DFT results

cesium tetrafluoromanganate(II) [I4/mmm, no. 139], gap: HSE06, wavelength: 589, thickness: 500 by r2SCAN+U with independent particles and HSE06's gap, where absorption reaches 1 per μm (remark: by direct transitions alone, 1.16 eV above the indirect gap) => optical absorption edge taken at α = 1 μm⁻¹ 6.35 eV